{"formula": "amorphous InGaZnO₄ with a low mass density of 4.75 g cm⁻³", "case": "O atom (neighbours Ga at 1.81 Å (which has 4 O), Zn at 1.98 Å (4 O), In at 2.14 Å (5 O); 3.23 Å from the defect) at an O vacancy holding one H (charge -1; as H on metal; the missing O was bonded to 2 In and 1 Ga; nearest metals Ga at 1.6 Å, In at 2.3 Å, Ga at 3.3 Å, In at 3.6 Å and In at 3.7 Å)", "xc": "HSE06 on r²SCAN geometries", "remark": "such values missed their lab check; a learned potential made the glass; metals trap two of the electrons, and in HSE06 such forms are almost never as stable as charge +1; the sign means little, as η is near 1", "C_Q(¹⁷O) [MHz]": 4.95, "quadrupole asymmetry parameter η": 0.96}